Calculated properties

When CaO2 (C2/c, #15) is calculated with r²SCAN, the E − E(Immm) is -20.63 meV atom⁻¹.
We ran GGA-PBEsol on Mg2V2O7 (C2/m) (-1% biaxial strain in the (100) plane) and found that its E_strain is 1.202 meV atom⁻¹ and its average in-plane normal stress (+ tensile, − compressive) is -1.604 GPa.
We ran HSE on MgSnSe2 (P-3m1, #164) and found that its formation energy is -0.8 eV/atom.
When SiO2 (I4_1/amd, #141) is calculated with DD-PBE0, the computed energy band gap is 9.8 eV. As measured, SiO2 (hexagonal, P3121) has a band gap of 8.9 eV (direct).
When LaRuNiP2 (I-4m2) is calculated with HSE, the bulk elastic modulus is 133 GPa.
When MoPt2Se4Te2 (C2/m, #12) is calculated with rVV10, the bulk elastic modulus is 48 GPa.
We ran PET-OMat-S (machine-learned potential) on Au4Zn (I4/mmm, #139) and found that its formation energy is -0.1 eV/atom.
We ran r²SCAN on Ba4BiAsO8 (Cmmm, #65) and found that its formation energy is -2.3 eV/atom.
We ran GAM on IrSiGe (Pmn2_1, #31) and found that its computed energy band gap is 0.0 eV.
We ran GGA-PBEsol on Pt7Ag (Fm-3m, #225) and found that its lowest zone-center optical phonon frequency (negative if imaginary) is 90.36 cm⁻¹.
When tetragonal ZrOS (P4/nmm, #129) is calculated with GGA-PBEsol (remark: without LO-TO splitting), the maximum zone-center phonon frequency (no LO-TO splitting) is 567 cm⁻¹.
We ran r²SCAN on LaScNi2Al2 (P-3m1, #164) and found that its density of electronic states g(E) within roughly 0.2 eV on either side of the Fermi level is 0.830 states/eV per atom, its unscreened plasma energy averaged over polarisation directions is 3.187 eV, its intraband plasma frequency ωp (E ∥ ab) is 3.518 eV, its c-axis Drude plasma frequency is 2.393 eV, its directionally averaged resistivity–mean free path product is 18.06 10⁻¹⁶ Ω m² and its basal-plane ρλ is 15.78 10⁻¹⁶ Ω m².